When an O atom (bonded to 2 In and 1 Zn at 1.95 to 2.12 Å) in glassy InGaZnO4 (defect-free, quenched sample 2) is calculated with r²SCAN with semicore states (remark: such values missed their lab check; a learned potential made the glass), the C_Q(¹⁷O) is 4.65 MHz.